Computed values

Compound, Space group, Functional, HSE06+SOC band gap [eV], Spin splitting at the top of the valence band with the HSE06 hybrid functional [meV], HSE06 Rashba coefficient α_R at the VBM [eV Å], Conduction-band-edge spin splitting calculated with HSE06 [meV], Rashba parameter at the conduction band minimum (HSE06) [eV Å], "ΔE_valley (VBM, HSE06) [meV]"
RuP3, P-1, HSE06 with spin-orbit coupling, 1.95, 0.000, 0.00, 0.000, 0.00, 0.000